Calculated properties

r²SCAN run on Ti3NbC2N2 (R3m), S substituting for C (next to 6 Ti), 1 in 8 finished: N(E) within ~0.4 eV of E_F = 0.356 states/eV per atom
HSE run on orthorhombic GaAl4AsSb4 (100) surface (Imm2), d_slab = 8.6 Å finished: ionization potential (IP) = 5.33 eV
rev-vdW-DF2 run on monoclinic Ge8S3Se4Te (Cm) finished: computed largest gap near E_F = 0.214 eV, computed E_LUMO − E_HOMO = 0.214 eV
SevenNet-0 (machine-learned potential) run on KTlS (P21/m), (100) surface, 16.7 Å film finished: surface formation energy = 0.09 J m⁻²
rVV10 run on orthorhombic InSbSe3 (Cmc21), 2D sheet, 1 layer thick finished: ionization potential (IP) = 5.51 eV
GGA-PBEsol run on monoclinic Tl2HfCl4IBr (Cm) (remark: doubtful) finished: hole conductivity effective mass (directional harmonic mean) = 1.072 m0
HSE run on trigonal Mg2Zn4SeTe5 (P3m1), neutral Zn-on-Mg antisite defect (site 1 of 2), 36-atom supercell, referenced to the pure elements (remark: doubtful: it includes the strain energy of another functional's geometry) finished: ΔE_f = 0.77 eV
PET-OMat-S (machine-learned potential) run on hexagonal ZrFeSb (P63mc) finished: cell volume per atom = 18.6 Å³/atom
r²SCAN run on tetragonal U2Pt2In (100) surface (P4/mbm), d_slab = 7.7 Å (remark: not the ground state) finished: vacuum work function = 3.43 eV
GGA-PBEsol run on monoclinic Zr2Mo3Si4 (P21/c) finished: N(E) within ~0.4 eV of E_F = 0.580 states/eV per atom, VRH shear modulus G = 107.7 GPa, isotropic Young's modulus in the Voigt–Reuss–Hill (VRH) scheme = 274.1 GPa, Hill-averaged Poisson ratio = 0.273, longitudinal wave speed c_L in a polycrystal = 7.023 km s⁻¹, polycrystalline transverse sound velocity = 3.924 km s⁻¹
optB88-vdW run on orthorhombic YPt5Pd2 (Pbam), Cu-on-Pd substitution, 1 out of 8 finished: N(E) within ~0.4 eV of E_F = 0.991 states/eV per atom
GGA-PBEsol run on orthorhombic Ag2Te3 (Immm) finished: cell volume per atom = 27.6 Å³/atom
SOGGA run on tetragonal HfZrCu2Sn4 (P4mm), Sc-on-Zr substitution, 1 out of 4 finished: substitution energy E_sub = -0.08 eV
MACE-MPA-0 (machine-learned potential) run on rhombohedral SrMgPd4Sn2 (R-3m) (remark: without LO-TO splitting) finished: highest optical phonon frequency at Γ = 284 1/cm
v2-sregTM run on cubic LaAuCu4 (F-43m), Cd-on-Au substitution, 1 out of 4 finished: N(E) within ~0.4 eV of E_F = 0.444 states/eV per atom
WC run on SnNi2Se3 (P-3m1) finished: N(E) within ~0.4 eV of E_F = 0.550 states/eV per atom
SevenNet-l3i5 (machine-learned potential) run on trigonal ZrPd2O6 (P-31m) finished: ΔE_f = -1.27 eV/atom
GGA-PBEsol run on orthorhombic Ba3Sr3Mg3ZnHg2N3 (Pmmm) finished: cell volume per atom = 25.3 Å³/atom
GGA-PBEsol run on tetragonal NiNbGe2 (P4/nmm) finished: length of lattice vector a = 3.652 Å, unit-cell parameter c = 8.734 Å, ρ_calc = 8.463 g/cc, average nearest-neighbour interatomic distance = 2.505 Å, minimum atomic pair distance r_min = 2.362 Å
r²SCAN run on stannite Cu2ZnSiTe4, Mo-on-Zn substitution, 1 out of 4 (remark: doubtful: the moment doesn't fit the electron count, so bands are partly filled on this k-mesh) finished: total spin magnetic moment of the cell = 1.852 Bohr magnetons, largest single-site spin moment (m_max) = 1.343 Bohr magnetons
r²SCAN+D3(BJ) run on monoclinic Sn3GeS4Se4 (P2/m), P-on-S substitution (next to 3 Sn), 1 out of 8 finished: length of lattice vector a = 5.948 Å, lattice parameter b = 3.714 Å, unit-cell parameter c = 12.80 Å, mean dopant-site bond length (CN = 3) = 2.602 Å, atomic volume change ΔΩ/Ω_0 = -2.080 %
B3PW91 run on triclinic Al5B20C2N23 (P1), closely spaced impurity pair finished: computed largest gap near E_F = 4.675 eV, computed E_LUMO − E_HOMO = 4.675 eV
HSE run on orthorhombic In3Ga3As4Sb2 (Pmm2), neutral Sb-on-Ga antisite defect (site 1 of 3), 24-site supercell finished: computed E_LUMO − E_HOMO = 0.000 eV
HSE run on monoclinic Ba2FeSe (P21/m) finished: largest single-site spin moment (m_max) = 3.135 Bohr magnetons
optB86b-vdW run on orthorhombic Ga2Al3As3Sb2 (100) surface (Imm2), d_slab = 8.3 Å finished: computed bandgap energy = 0.71 eV
PET-OMat-S (machine-learned potential) run on trigonal La3GeS2 (11-20) surface (P-3m1), d_slab = 8.5 Å finished: surface formation energy = 0.92 J m⁻²
r²SCAN+D3(BJ)-ATM run on tetragonal Cs5CuO2Te (P4/mmm), Zn-on-Cu substitution, 1 out of 4 (remark: doubtful: it includes the strain energy of another functional's geometry) finished: substitution energy E_sub = 0.18 eV
PET-OMat-S (machine-learned potential) run on orthorhombic MgLaCd (Cmcm) finished: VRH shear modulus G = 16.18 GPa, isotropic Young's modulus in the Voigt–Reuss–Hill (VRH) scheme = 42.14 GPa, highest phonon frequency at q = 0 for the cell used in the calculation = 216.4 1/cm, Hill-averaged Poisson ratio = 0.302, longitudinal wave speed c_L in a polycrystal = 3.175 km s⁻¹, polycrystalline transverse sound velocity = 1.690 km s⁻¹
GGA-PBEsol run on Cr3PtAu4 (Cmmm) (remark: not the ground state; doubtful: it relaxed to a cell whose proportions differ from the given one's by over 8%) finished: bulk modulus B = 150 GPa
optB88-vdW run on hR6-CaSi2 finished: N(E) within ~0.4 eV of E_F = 0.176 states/eV per atom
HSE run on orthorhombic RbLiO (Pnma) (remark: doubtful: it includes the strain energy of another functional's geometry) finished: ΔE_f = -1.38 eV/atom
HISS+SOC run on rhombohedral ordered CdS0.75Te0.25 (11-20) surface (R3m), d_slab = 4.2 Å finished: ionization potential (IP) = 6.61 eV